DFT results

ωB97X-D3(BJ) gives the vapor-phase ligand metathesis of IrH2F4 with SiH4 giving IrH3F3 and SiH3F (remark: a species has a lower, rearranged form) a Ir-F distance (reacting bond in the first reactant) of 1.89 Å, a Ir-F Mayer bond order (reacting bond in the first reactant) of 0.82 and a Hirshfeld charge on the Ir in the first reactant of 0.66 e.